With PBEsol, we obtain for Fe2OS in R-3m (remark: not the ground state) a lattice constant a of 3.220 Å, a lattice constant c of 15.24 Å, a density of 5.817 g/cm³ and a mean distance to the nearest neighbour of 2.180 Å.
Calculations on WGa4 in Immm with PBEsol (remark: doubtful) yield a lattice constant a of 3.934 Å.